[PBEsol+DMFT] CaVNO2 [I4/mcm, tetragonal], in the CaTaNO2 lattice: largest lasting moment of a d shell in the paramagnet = 0.062 μB, largest instantaneous moment of a d shell = 1.532 μB, mass enhancement of the quasiparticles = 1.114
[PBEsol+DMFT] Hf2Re3Fe [R-3m, rhombohedral]: largest lasting moment of a d shell in the paramagnet = 1.418 μB, largest instantaneous moment of a d shell = 2.166 μB, mass enhancement of the quasiparticles = 1.991
[PBEsol+DMFT] TiAu2Ag6 [P-1, triclinic], in the MnAu2Ag6 lattice: largest lasting moment of a d shell in the paramagnet = 0.451 μB, largest instantaneous moment of a d shell = 1.733 μB, mass enhancement of the quasiparticles = 1.252
[PBEsol+DMFT] Sr3Nb2TiO9 [P-3m1, trigonal]: largest lasting moment of a d shell in the paramagnet = 0.193 μB, largest instantaneous moment of a d shell = 1.470 μB, mass enhancement of the quasiparticles = 1.222
[PBEsol+DMFT] Cu6TiWSe8 [F-43m, cubic]: largest lasting moment of a d shell in the paramagnet = 0.030 μB, largest instantaneous moment of a d shell = 1.489 μB
[PBEsol+DMFT] Ti2GaN [R-3m, rhombohedral]: largest lasting moment of a d shell in the paramagnet = 0.062 μB, largest instantaneous moment of a d shell = 1.547 μB, mass enhancement of the quasiparticles = 1.191
[PBEsol+DMFT] VFe3PtNi [Pmm2], at 2.5 GPa: largest lasting moment of a d shell in the paramagnet = 1.925 μB, largest instantaneous moment of a d shell = 2.438 μB
[PBEsol+DMFT] Co2S [Cmcm, orthorhombic], external pressure of 6 GPa: largest lasting moment of a d shell in the paramagnet = 0.280 μB, largest instantaneous moment of a d shell = 1.486 μB, mass enhancement of the quasiparticles = 1.591
[PBEsol+DMFT] MnCl2 (manganous chloride) [Cmc21, orthorhombic]: largest lasting moment of a d shell in the paramagnet = 4.875 μB, largest instantaneous moment of a d shell = 4.888 μB
[PBEsol+DMFT] VSe [P63/mmc], -1.2% biaxial strain in the (10-10) plane (remark: not the ground state): largest lasting moment of a d shell in the paramagnet = 2.932 μB, largest instantaneous moment of a d shell = 3.088 μB
[PBEsol+DMFT] RuIrO4 [Pmn21, orthorhombic]: largest lasting moment of a d shell in the paramagnet = 0.400 μB, largest instantaneous moment of a d shell = 1.531 μB, mass enhancement of the quasiparticles = 1.234
[PBEsol+DMFT] VSeS [Pm, monoclinic]: largest lasting moment of a d shell in the paramagnet = 0.540 μB, largest instantaneous moment of a d shell = 1.870 μB, mass enhancement of the quasiparticles = 1.506
[PBEsol+DMFT] Rh2CoSn [I4/mmm]: largest lasting moment of a d shell in the paramagnet = 1.772 μB, largest instantaneous moment of a d shell = 1.952 μB
[PBEsol+DMFT] Fe4Pt6CoNi [P4/mmm, tetragonal], external pressure of 8 GPa: largest lasting moment of a d shell in the paramagnet = 2.425 μB, largest instantaneous moment of a d shell = 2.722 μB
[PBEsol+DMFT] Cu2VGaO4 [P-6m2, hexagonal], in the Cu2AlGaO4 lattice: largest lasting moment of a d shell in the paramagnet = 1.731 μB, largest instantaneous moment of a d shell = 2.110 μB, mass enhancement of the quasiparticles = 4.592
[PBEsol+DMFT] Mo3VS8 [P-6m2], -1.5% biaxial strain in the (0001) plane: largest lasting moment of a d shell in the paramagnet = 0.430 μB, largest instantaneous moment of a d shell = 1.803 μB, mass enhancement of the quasiparticles = 1.380
[PBEsol+DMFT] MnAu4CuGa2 [P4/mmm, tetragonal], in the MnRh4CuGa2 lattice: largest lasting moment of a d shell in the paramagnet = 3.231 μB, largest instantaneous moment of a d shell = 3.409 μB
[PBEsol+DMFT] Ba3FeSn2O9 [P-3m1, trigonal], uniaxial strain ∥ [11-20]: +0.8%: largest lasting moment of a d shell in the paramagnet = 3.900 μB, largest instantaneous moment of a d shell = 4.042 μB
[PBEsol+DMFT] MoFeCoGe [F-43m]: largest lasting moment of a d shell in the paramagnet = 1.212 μB, largest instantaneous moment of a d shell = 1.992 μB
[PBEsol+DMFT] Cr4CoNiB4 [Pmmm], +2% biaxial strain in the (100) plane, other dimensions held: largest lasting moment of a d shell in the paramagnet = 0.263 μB, largest instantaneous moment of a d shell = 1.971 μB, mass enhancement of the quasiparticles = 1.341
[PBEsol+DMFT] Ba2WMoO6 [Fm-3m, cubic], external pressure of 10 GPa: largest lasting moment of a d shell in the paramagnet = 1.146 μB, largest instantaneous moment of a d shell = 2.002 μB, mass enhancement of the quasiparticles = 2.252
[PBEsol+DMFT] CaRh2O6 [P-31m, trigonal], in the SrRh2O6 lattice: largest lasting moment of a d shell in the paramagnet = 0.612 μB, largest instantaneous moment of a d shell = 1.585 μB, mass enhancement of the quasiparticles = 1.452
[PBEsol+DMFT] Cr4CP3 [C2, monoclinic], external pressure of 4 GPa: largest lasting moment of a d shell in the paramagnet = 0.293 μB, largest instantaneous moment of a d shell = 1.934 μB, mass enhancement of the quasiparticles = 1.280
[PBEsol+DMFT] Co2Pt2NiAl [C2/m, monoclinic], uniaxial strain ∥ [001]: -3%: largest lasting moment of a d shell in the paramagnet = 0.925 μB, largest instantaneous moment of a d shell = 1.630 μB, mass enhancement of the quasiparticles = 2.185